Calculated properties

an O vacancy near the interface of Al2O3 on Al0.25Ga0.75N(0001), 1.1 Å into the amorphous Al2O3 from interface 1, the Ga face, (0001), of Al0.25Ga0.75N against Al2O3, at a site bonded to 2 Al + 1 Ga | HISS (remark: one site in one model; shallow levels aren't counted; a lower structure may be missing) | energetically favoured charge state with EF at the top of the Al0.25Ga0.75N valence band 2 e | favored charge state under n-type-limit conditions, EF = EC of Al0.25Ga0.75N 0.00 e
near-interface N dangling bond with three Ga back bonds for Si3N4 on polar-oriented Al0.25Ga0.75N, 1.0 Å inside Al0.25Ga0.75N from interface 2, Si3N4/Al0.25Ga0.75N on the (000-1) N face | r2SCAN (remark: one site in one model; shallow levels aren't counted) | energetically favoured charge state with EF at the top of the Al0.25Ga0.75N valence band 0.00 e | favored charge state under n-type-limit conditions, EF = EC of Al0.25Ga0.75N -1 e